Calculated properties

With LDA, we obtain for a N dopant on a S site (site 1 of 4) in trigonal Bi5SbS4Te5 in P3m1 (1 in every 12 substituted) (remark: doubtful: it includes the strain energy of another functional's geometry) a substitutional energy of 2.55 eV.

Calculations on a Co dopant on a Zn site (site 2 of 3) in orthorhombic Sr2AuZn4Sn3 in C222 (1 in every 12 substituted) with PET-OMat-S (machine-learned potential) yield a substitutional energy of 0.59 eV.

With BEEF-vdW, we obtain for an Y dopant on a Ti site in ilmenite-type ZnTiO3 in R-3 (1 in every 8 substituted) (remark: doubtful: it includes the strain energy of another functional's geometry) a substitutional energy of 1.84 eV.

Calculations on an Y dopant on an Au site in auricupride (AuCu3) (1 in every 8 substituted) with PBEsol (remark: doubtful) yield a substitutional energy of 0.29 eV.

Calculations on a Cl dopant on a Se site in tetragonal Mg2CuGaSe4 in I-42m (1 in every 20 substituted) with vdW-DF-cx (remark: doubtful: it includes the strain energy of another functional's geometry) yield a substitutional energy of 0.29 eV.

Calculations on a Rh dopant on a Ti site in antiferrodistortive SrTiO3 (1 in every 8 substituted) with MACE-MPA-0 (machine-learned potential) yield a substitutional energy of 7.54 eV.

With rVV10, we obtain for a Ru dopant on a Ge site in trigonal GeBi4Te7 in P-3m1 (1 in every 4 substituted) a substitutional energy of 1.24 eV.

With r2SCAN+SOC, we obtain for Zr substituting for Ta in TaW6Mo in P4/mmm (1 in 4) a substitutional energy of 0.77 eV.

With PET-MAD-S 1.6 (machine-learned potential), we obtain for a Se dopant on a S site in monoclinic BaS2 in C2/c (1 in every 16 substituted) a substitutional energy of 0.21 eV.

With PBEsol, we obtain for a Ge dopant on a Si site in monoclinic Y2Cr2CSi2 in C2/m (1 in every 8 substituted) a substitutional energy of 0.12 eV.

Calculations on a Ge dopant on a Si site in orthorhombic Ir2Si in Pnma (1 in every 8 substituted) with r2SCAN+SOC (remark: doubtful: it includes the strain energy of another functional's geometry) yield a substitutional energy of 1.25 eV.

With PET-OMAD-S (machine-learned potential), we obtain for a Ru dopant on a Pt site in damiaoite (PtIn2) (1 in every 8 substituted) a substitutional energy of 1.88 eV.

Calculations on Hg substituting for Au in Ba2Pd4AuGe3 in P-4m2 (1 in 4) with optPBE-vdW (remark: doubtful: it includes the strain energy of another functional's geometry) yield a substitutional energy of 0.20 eV.

Calculations on Si substituting for In (next to 2 Ga and 10 In) in In6Ga in C2/m (1 in 24) with OFR2 (remark: doubtful: it includes the strain energy of another functional's geometry) yield a substitutional energy of 0.93 eV.

Calculations on a Hf dopant on a Ca site (next to 3 Ba, 1 Ca and 4 Sr) in rhombohedral Ba2Sr2Ca3 in R-3m (1 in every 12 substituted) with PBEsol yield a substitutional energy of 2.32 eV.

Calculations on a Bi dopant on a Si site (6-fold site) in benitoite-type BaSi4O9 (1 in every 8 substituted) with LDA yield a substitutional energy of 6.68 eV.

Calculations on a Ni dopant on an Ag site in tetragonal CaAgZnSi2 in I-4m2 (1 in every 5 substituted) with PET-OMat-S (machine-learned potential) yield a substitutional energy of -0.89 eV.

With HSE06, we obtain for Ga substituting for Al in HfTiAl4 in F-43m (1 in 32) (remark: doubtful: it includes the strain energy of another functional's geometry) a substitutional energy of -0.02 eV.

Calculations on a Sb dopant on a Te site (next to 2 Cd and 2 Zn) in tetragonal CdZn3Te4 in P-4m2 (1 in every 16 substituted) with HSE06 yield a substitutional energy of 1.83 eV.

With r²SCAN, we obtain for a Ni dopant on a Cr site (next to 2 Cr and 6 V) in orthorhombic V3Cr3Mn2 in Pmmm (1 in every 12 substituted) a substitutional energy of 0.13 eV.

With r²SCAN, we obtain for a Hf dopant on a Sc site in rhombohedral Sc2MoAl3 in R-3m (1 in every 16 substituted) a substitutional energy of 0.04 eV.

Calculations on a Si dopant on a Ge site in perovskite ZnGeO3 in Pnma (1 in every 8 substituted) with mBEEF (remark: doubtful: it includes the strain energy of another functional's geometry) yield a substitutional energy of -2.66 eV.

Calculations on a Cu dopant on a Ni site in triclinic Y3NiAl3 in P-1 (1 in every 4 substituted) with LDA (remark: doubtful: it includes the strain energy of another functional's geometry) yield a substitutional energy of 0.61 eV.

With LDA, we obtain for a N dopant on a S site (site 1 of 3) in monoclinic PdNb2S6 in C2/m (1 in every 18 substituted) (remark: doubtful: it includes the strain energy of another functional's geometry) a substitutional energy of 1.68 eV.